Computed values

| formula | space group | system | theory | remark | LTC at 300 K with the defect modelled solely by changes in interatomic force constants [W/m-K] |
|---|---|---|---|---|---|
| 4H-SiC | P6<sub>3</sub>mc, No. 186 | indium replacing silicon (In<sub>Si</sub>), 4H polytype, Si(h) site, q = -1, no phonon-carrier scattering, defect concentration 1×10²⁰ cm⁻³, directionally averaged | HSE06 (partly with r2SCAN force constants) + T-matrix and Boltzmann transport | the same calculation in r2SCAN missed its lab check on dopants that give free carriers; the defect's scattering is probably a little low; from a small supercell, whose images affect the defect strongly | 346 |